Computed values

HSE06-D3(BJ)//r²SCAN+rVV10 predicts that the etch step COF2(g) → COF (on 1 O) + F (on 1 Ge) (COF2 breaking its C-F bond) on bare rutile GeO2(110) (1.07 nm² cell) (remark: sensitive to the slab's thickness) has a calculated gap between the highest occupied and lowest unoccupied levels of the thin slab before reaction, including surface states of 3.49 eV, a pre-reaction highest occupied energy level of the slab with respect to vacuum of -9.17 eV, a vacuum-aligned LUMO level of the starting slab of -5.68 eV, a calculated E_gap (thin slab, incl. surface states, TS) of 3.53 eV and a calculated bandgap of the thin slab with surface states in the adsorbed-product configuration of 3.53 eV.

r²SCAN+rVV10 predicts that the short-circuited Cr/BaTiO3/Cr heterostructure (tetragonal P4mm film, all layers (001)-oriented) (17 cation planes thick, ending in BaO, bcc Cr strained to fit the film, started as one domain, polarity named as it started) (remark: not checked against measurements; the film split into two opposed domains, so its polarization and field are only means; carriers spilled into the film in r2SCAN+rVV10, so barriers and fields reflect a pinned band edge, not the interface; rough, as the potential in the film isn't linear) has a normal component of the electric field within the film (negative if directed against the polarisation) of 0.0 MV/cm.